| formula | case | functional | remark | net Bader charge on the adsorbate [e] | work function change on adsorption (one adsorbate per 1.69 nm²) [eV] | highest harmonic wavenumber of the adsorbate [cm-1] |
|---|---|---|---|---|---|---|
| Ru(CH3NC(CH3)NCH2)(Me-amd)(CO)2 adsorbed on Ru(10-15) | Me-amd: N,N'-dimethylacetamidinate | rev-vdW-DF2 | some starts fell apart, so it may be short-lived | -1.40 | -1.12 | 3078 |